compound & symmetry & system & functional & remark & surface energy [J/m²] \\
\hline
Hf2Sb & I4/mmm & (001) surface, 14.2 Å film & DFT-LDA & doubtful: it includes the strain energy of another functional's geometry & 2.57 \\
ZnCaAs & C2/m & (010) slab, 12.6 Å thick layer & HSE06 hybrid DFT & doubtful: it includes the strain energy of another functional's geometry & 0.64 \\